DFT results

formula; system; theory; remark; charge state with minimum formation energy at the Si0.75Ge0.25 VBM [e]; lowest-energy charge state with the Fermi level at the Si0.75Ge0.25 CBM [e]
Ni on Si's site near the interface of pseudomorphic Si0.75Ge0.25 on Si(001); Δz = 1.9 Å into Si from interface 1, site with coordination 4 (all Si); DFT (r2SCAN); "one site in one model; shallow levels aren't counted"; 0.00; -1
interstitial H at the interface between SiO2 and Si0.75Ge0.25(110) strained to the Si lattice; 9.4 Å deep in Si0.75Ge0.25 (interface 2), coordination 1 Ge + 1 Si in charge state +1, 1 Si in charge state -1; DFT (r2SCAN); "one site in one model; shallow levels aren't counted; includes a wider rearrangement of the stack; its depth differs with its charge"; 1; -1
interstitial germanium near the interface of a HfO2/SiO2 stack on Si0.75Ge0.25(001) strained to the Si lattice; 7.0 Å into the Si0.75Ge0.25 from interface 4, the lower (001) face of Si0.75Ge0.25 against SiO2, bonded to 2 Ge + 4 Si at charge +2, bonded to 3 Si at charge -2; TASK; "one site in one model; shallow levels aren't counted"; 2; 0.00